Simulation summary

r2SCAN predicts that Zr$_3$In(210) surface (space group Pm$\bar{3}$n, no. 223) has a work function Φ of 3.8 eV.
r2SCAN+U gives CeGaO3 (space group Pnma) (remark: the magnetic order is undecided) a site magnetic moment (max.) of 0.95 Bohr magnetons, a μ$_{0M}$ of 0.20 T and an energy of the lowest non-ferromagnetic order relative to the ferromagnetic state of 0.0 meV per magnetic atom.
the study of doping limits (r2SCAN, against HSE06's band edges) predicts that Li$_2$ZnSnSe$_2$S$_2$ (space group P2$_1$, no. 4) has an n-type doping limit below the conduction band minimum of 1.07 eV.
r2SCAN gives SbO(PO$_4$) (space group C2/c, no. 15) a net magnetic moment μ of 0.0 μB per atom.
r2SCAN gives CaFe$_4$Pt$_2$ (space group P4$_2$/mnm, no. 136) (elements: metals) an energy cost of the most favourable interchange of two atoms of different species of 1.08 eV.
HSE06 predicts that CsNdTe2 (space group R-3m) (remark: 4f levels left out) has a calculated smallest valence-to-conduction band separation at the same k-point of 2.56 eV and a calculated E$_g$^SOC of 1.52 eV.
r2SCANh predicts that Li$_2$MoN$_2$ (space group P6$_3$/mmc, no. 194) has an E$_{form}$ of -0.8 eV per atom.
r2SCAN predicts that La$_5$Si$_3$ (space group P6$_3$/mcm, no. 193) has a net magnetic moment μ of 0.3 μB per atom.
r2SCAN gives Dy$_3$ThRu$_3$ (space group R3m, no. 160) (remark: 4f moments left out) a net magnetic moment μ of 0.0 μB per atom.
r2SCAN predicts that PdBi$_2$ (space group Pa$\bar{3}$, no. 205) (no spin) has a shear modulus G of 17.2 GPa and a modulus of elasticity in tension of 48.3 GPa.
r2SCAN predicts that HgLi2GeO4 (space group Pmn21, no. 31) has a bulk modulus of 82 GPa.
PBEsol gives Y$_3$GeC(010) surface (space group Pnma, no. 62) a surface energy γ of 1.2 J/m2.
r2SCAN gives KGd(CO$_3$)$_2$(10$\bar{1}$) surface (space group C2/c, no. 15) (remark: perhaps lowered by a distortion) a surface energy γ of 0.5 J/m2.
r2SCAN predicts that Cr$_3$SnC$_6$SbTe$_2$ (space group P2$_1$/m, no. 11) (remark: the magnetic order is undecided) has a net magnetic moment μ of 0.2 μB per atom.
r2SCAN predicts that TiV2N3 (space group P-3m1) has a cell volume per atom of 9 Å3/atom.
r2SCAN predicts that Be$_8$BCl$_3$F$_{16}$(11$\bar{2}$2) surface (space group P6/m, no. 175) has a surface energy γ of 0.4 J/m2.
r2SCAN predicts that Bi$_2$(SO$_4$)$_3$ (space group R$\bar{3}$, no. 148) has a calculated E$_g$ of 5.0 eV.
r2SCAN gives CaCoPt$_4$AuSn (space group P4/mmm, no. 123) a shear modulus G of 42 GPa and a modulus of elasticity in tension of 115 GPa.
HSE06 gives CuBeGa2Si3BN8 (space group Pc) a cell volume per atom of 9 Å3/atom.
HSE06 predicts that MgVO$_2$ (space group Fd$\bar{3}$m, no. 227) has a calculated smallest valence-to-conduction band separation at the same k-point of 3.08 eV, a ρ$_{calc}$ of 4.64 g/cm³ and a formation energy ΔE$_{cp}$ relative to the most competing phases of -3 meV/atom.
r2SCAN+rVV10 predicts that Hf5Pt2Cu3In3Sn2 (space group P63mc) has a net magnetic moment μ of 0.0 μB per atom.
r2SCAN predicts that Li$_4$CoNi$_2$CuSn$_4$(001) surface (space group P2$_1$/m, no. 11) has a surface energy γ of 0.8 J/m2.
r2SCAN+rVV10 predicts that GaAlSe3 (space group I41/amd) has an E$_{form}$ of -0.8 eV per atom.
r2SCAN gives La$_2$YB$_3$O$_9$ (space group C2/c, no. 15) an E$_{form}$ of -3.3 eV per atom.
r2SCAN predicts that Ta$_{20}$Si$_{13}$ (space group C2/c, no. 15) has a net magnetic moment μ of 0.0 μB per atom.
r2SCAN predicts that Zr$_3$Al$_2$Ge (space group Cmcm, no. 63) has an E$_{form}$ of -0.7 eV per atom.
r2SCAN predicts that PdSn$_2$ (space group I4/mcm, no. 140) has a ρ$_{calc}$ of 9.04 g/cm³, a formation energy ΔE$_{cp}$ relative to the most competing phases of 71 meV/atom, a cohesive energy of 3.81 eV per atom and a DOS at E$_F$ of 0.41 per eV per atom.
r2SCAN+U+rVV10 gives Pb2Mn5O12 (space group P-1) a shear modulus G of 37 GPa and a modulus of elasticity in tension of 94 GPa.
r2SCAN predicts that Ce$_3$Zr$_9$C$_8$N$_4$ (space group Pmm2, no. 25) has an E$_{form}$ of -1.2 eV per atom.
r2SCAN predicts that Ge$_7$Si$_{25}$ (space group P1, no. 1) has an E$_{form}$ of 0.0 eV per atom.
r2SCAN predicts that interstitial oxygen in K$_2$CdO$_2$ (space group Pbcn, no. 60) has an interstitial oxygen binding energy of 0.11 eV, a volume change on inserting one O atom of 12.0 Å^3 and a M$_{tot}$(host cell + one O atom) − M$_{tot}$(host cell) of 0.00 Bohr magnetons.
GW (G0W0@r2SCAN) gives In12Ga11Ge2P23 (space group Pm) (start: r²SCAN) a calculated E$_g$ of 0.6 eV.